First-principles data

Crystal, Symmetry, Theory, Result
Ca2PdAlO6, #14, r2SCAN meta-GGA, bulk modulus B 179 GPa
Cu2BeSiS4, #121, r2SCAN + spin-orbit coupling, magnitude of the valence-band spin splitting 0.00 meV; SOC-induced conduction-band spin splitting 0.00 meV
La2ZrIr3Ge4, #115, r2SCAN meta-GGA, real part of the relative permittivity at 633 nm 2.0; imaginary part of the dielectric function at 633 nm 13
Au8Ga2Sn, #12, r2SCAN meta-GGA, ρλ along the worst axis 15.1 ×10⁻¹⁶ Ω m²
ScSbO4, #15, HSE06 hybrid DFT, calculated Eg^dir 4.43 eV; calculated fundamental gap including spin–orbit effects 4.35 eV; calculated SOC-corrected minimum direct gap 4.43 eV
MgPd5S, P4/mmm, r2SCAN meta-GGA, absolute value of eQV_zz/h at the sulfur nucleus 1.07 MHz; highest S NQR frequency 0.533 MHz
GeNbS3, Pnma, r2SCAN+rVV10, electric field gradient Vzz at Ge -6.35 ×10²¹ V/m²; Ge quadrupolar asymmetry parameter ηQ 0.46; absolute value of eQV_zz/h at the germanium nucleus 30.1 MHz; highest Ge NQR frequency 4.93 MHz; electric field gradient Vzz at Nb -4.94 ×10²¹ V/m²; Nb quadrupolar asymmetry parameter ηQ 0.88
FeGeSi30, #1, r2SCAN meta-GGA, electric field gradient Vzz at Fe 0.46 ×10²¹ V/m²; Fe quadrupolar asymmetry parameter ηQ 0.78; electric field gradient Vzz at Ge 1.60 ×10²¹ V/m²; Ge quadrupolar asymmetry parameter ηQ 0.54; absolute value of eQV_zz/h at the germanium nucleus 7.56 MHz; highest Ge NQR frequency 1.23 MHz